Computed values

cyclo[C(CH$_{2}$CH$_{3}$)CH$_{2}$CH$_{2}$CH$_{2}$CHCH]* → cyclo[C(CH$_{2}$CH$_{3}$)CH$_{2}$CH$_{2}$CHCHCH]* + H* on Ru(0001) | optB88-vdW//rev-vdW-DF2 (remark: the same calculation in rev-vdW-DF2 missed its lab check) | E$_{TS}$ − E$_{IS}$, with the adsorbed reactant as initial state: 0.63 eV